Simulation summary

DFT-LDA run on FeB-type TiSi, (100)-oriented surface, d_slab = 12.8 Å finished: surface energy = 2.74 J/m2
DFT (PBEsol) run on MnP-type NiSi, (100)-oriented surface, d_slab = 5.1 Å finished: surface energy = 2.38 J/m2